transition-state theory on HSE06-D3(BJ)//r2SCAN+rVV10 run on amorphous HfO2 with 6.7 OH per nm², reaction Hf(NEtMe)4 → HfC12H32N4(H)* (in which the surface's O-H bond parts, with what it took from the surface in brackets; Hf(NEtMe)4 = tetrakis(ethylmethylamido)hafnium) at a full inhibitor layer of (dimethylamino)trimethylsilane (bound by SiMe3(NMe2) + H* → SiC3H9* + C2H7N; 2.5 per nm²), 1.19 nm² cell, gas at 10 Pa (remark: not checked against measurements; an unconfirmed saddle; one patch of a glass that a learned potential made; with estimated vibrations) finished: log10 of the site-normalised forward rate (s⁻¹) at 250 °C, reverse step neglected = -1.1